Within GLLB-SC, B4 MgSe (shear strain of +3.6% between the [0001] and [11-20] directions) is found to have a hole effective mass (harmonic mean over directions) of 0.677 m₀.